Computed values

When NbTaNa2O6 (Cm, No. 8) is calculated with DFT (PBE), the volumetric mass density is 5.446 g/cm3, the ⟨d_NN⟩ is 2.046 Å, the a is 5.682 Å, the lattice constant b is 5.640 Å, the cell length c is 7.914 Å and the cell angle beta (conventional cell) is 90.05 degrees.
When GaScO3 (Pnma, No. 62) is calculated with DFT (PBE), the volumetric mass density is 5.185 g/cm3, the ⟨d_NN⟩ is 2.006 Å, the a is 5.381 Å, the lattice constant b is 7.644 Å, the cell length c is 5.066 Å and the minimum Ga–neighbor distance d_min is 1.966 Å.
When ordered CdS0.2Te0.8 (R3m, No. 160) is calculated with r2SCAN meta-GGA, the volumetric mass density is 5.529 g/cm3, the ⟨d_NN⟩ is 2.749 Å, the a is 4.543 Å, the cell length c is 55.68 Å and the average distance from the Cd site to its 4 nearest neighbors is 2.786 Å.
When RuSnBa2O6 (P4/mmm, No. 123) is calculated with DFT (PBE), the volumetric mass density is 7.052 g/cm3, the ⟨d_NN⟩ is 2.208 Å, the a is 4.086 Å, the cell length c is 8.328 Å and the average distance from the Sn site to its 6 nearest neighbors is 2.069 Å.
We ran DFT (PBEsol) on ordered In0.5Al0.5N (Pna21, No. 33) and found that its volumetric mass density is 5.549 g/cm3, its ⟨d_NN⟩ is 1.955 Å, its a is 5.714 Å, its lattice constant b is 6.635 Å, its cell length c is 5.362 Å and its minimum In–neighbor distance d_min is 2.145 Å.
When Ge3C (Cm, No. 8) is calculated with DFT (PBE), the volumetric mass density is 5.437 g/cm3, the ⟨d_NN⟩ is 2.156 Å, the a is 13.39 Å, the lattice constant b is 3.647 Å, the cell length c is 6.410 Å and the cell angle beta (conventional cell) is 116.2 degrees.
When Al2ScB5P8 (Cm, No. 8) is calculated with r2SCAN meta-GGA, the volumetric mass density is 2.782 g/cm3, the ⟨d_NN⟩ is 2.076 Å, the a is 11.85 Å, the lattice constant b is 6.975 Å, the cell length c is 6.239 Å and the cell angle beta (conventional cell) is 111.9 degrees.
Measurements on Pt3Sc (Pm-3m) find a = 3.958 Å (ordered Cu3Au type). When L12 Pt3Sc is calculated with DFT (PBE), the volumetric mass density is 16.27 g/cm3, the ⟨d_NN⟩ is 2.833 Å, the a is 4.006 Å and the average distance from the Sc site to its 12 nearest neighbors is 2.833 Å.
We ran DFT (PBEsol) on Zn2AuCr3 (P-3m1, No. 164) and found that its volumetric mass density is 9.133 g/cm3, its ⟨d_NN⟩ is 2.635 Å, its a is 4.359 Å, its cell length c is 5.345 Å and its average distance from the Cr site to its 14 nearest neighbors is 2.848 Å.
We ran DFT (PBE) on TaTiN2 (P-6m2) and found that its volumetric mass density is 10.21 g/cm3 and its ⟨d_NN⟩ is 2.193 Å.
We ran DFT (PBEsol) on TiK2Cl4Br2 (Imm2, No. 44) and found that its volumetric mass density is 2.911 g/cm3, its ⟨d_NN⟩ is 2.624 Å, its a is 7.098 Å, its lattice constant b is 9.752 Å, its cell length c is 7.048 Å and its average distance from the K site to its 12 nearest neighbors is 3.509 Å.
We ran DFT (PBE) on PtNi3Pd2Si2 (Pm) and found that its volumetric mass density is 10.26 g/cm3, its ⟨d_NN⟩ is 2.370 Å, its a is 5.350 Å, its lattice constant b is 3.768 Å, its cell length c is 5.451 Å and its cell angle beta (conventional cell) is 109.5 degrees.